Computed values

Task: estimate the PBEsol result for the band of the symmetric N-H stretch of NH2 bonded to Si (2 modes per cell) at the reacting site after the step N-H* + Hf(NMe2)4 → N-Hf(NMe2)3* + HNMe2 on β-Si3N4(0001) with NH2 and NH coverages of 6.0 and 6.0 nm⁻² (1.5 nm² surface cell) (remark: the product may have lower forms).
Answer: average length of the stretching bonds 1.023 Å

Task: estimate the r2SCAN+rVV10 result for the reaction SiH3CH3(g) → SiH2CH3* + H* (dissociative adsorption) at two neighbouring atoms of a step's edge (bare Si and bare Si) on 4H-SiC(000-1) with single-bilayer steps and hydrogen passivation everywhere but the reaction site (2.62 nm² supercell) (remark: its electronic state is in doubt).
Answer: TS distance between the two Si atoms that become bonded 3.18 Å, transition-state interatomic distance of the H–Si bond made in the reaction 2.32 Å, R(Si-H) in the transition-state geometry, bond broken 1.54 Å and lower bound on the magnitude of the imaginary frequency at the transition state 138 cm^-1

Task: estimate the optB88-vdW//r2SCAN+rVV10 result for MoF6 adsorbed on TiN(111) + 1 ML O (next-layer N sites) + 1/3 ML H (on O) (surface cell area 0.93 nm²) (remark: not checked against measurements; includes a rearrangement of the surface).
Answer: non-dissociative adsorption energy (negative if bound) -1.85 eV

Task: estimate the r2SCAN on r2SCAN+rVV10 geometries result for the reaction B-C + NH3 → B-NH2 + H-C of one molecule with one B-C bond in amorphous SiBCN with 8 at.% H (Si28B24N54C8H10 model) (one representative reaction site, r(B–C) = 1.62 Å, first shell of attacked B: 2 N + 1 C, of leaving C: 3 B + 1 Si, at 104°, 113° and 133° from the C–B bond) (remark: the same calculation in r2SCAN+rVV10 missed its lab check on reaction energies; the glass is a bond-switching model; this glass's gap and easiest reactions may be those of defects).
Answer: ΔE_rxn (vs. free molecule + empty glass, negative = favourable) -0.34 eV